Calculated properties

Crystal & Space group & Functional & Softest optical mode frequency at q = 0 (negative if unstable) [1/cm] \\
\hline
PbGe$_3$ & R3m & PET-OMAD-S (machine-learned potential) & 23.56 \\